When a 2D sheet of HgTeCl (P-1) (1 monolayer) is calculated with rVV10, the electron affinity (EA) is 4.4 eV. When the (001) surface of B-Ta2O5 (C2/c) (13.4 Å film) is calculated with DFT-PBEsol, the electron affinity (EA) is 5.8 eV. Measurements on Ta2O5 (phase not stated) find an electron affinity of 3.3 eV. When the (010) face of gallium aluminum antimonide GaAl2Sb3 (Cc) (19.5 Å thick film) is calculated with HISS+SOC, the electron affinity (EA) is 4.0 eV. We ran DFT-HSE06 on a (101)-oriented film of calcium tungsten nitride Ca3W2N6 (with a thickness of about 8 Å, orientation given in the ordered crystal's own axes) (remark: doubtful: this k-mesh is coarse for a metal) and found that its electron affinity (EA) is 3.0 eV.